Calculated properties

compound  symmetry  case  functional  maximum dynamically screened moment of a d shell in the paramagnetic state [μ_B]  highest instantaneous on-site magnetic moment of the d electrons [μ_B]  m*/m_band
NiPSiO  Pmc21  keeping the MnPSiO lattice  PBEsol+DMFT  0.691  1.030  4.317